Formula; Symmetry; Theory; Enthalpy of formation [eV per atom]
Al7As6Sb; I-4m2; PET-OMAD-S (machine-learned potential); -0.37